Computed values

NbSn$_{2}$S$_{5}$Se (space group P3m1) (-0.75% axial strain in the [11-20] direction) was studied in PBEsol+DMFT, where its largest lasting magnetic moment of any d shell in the paramagnetic regime equals 0.234 Bohr magnetons, its largest instantaneous d-electron local moment equals 1.698 Bohr magnetons and its quasiparticle mass enhancement equals 1.168.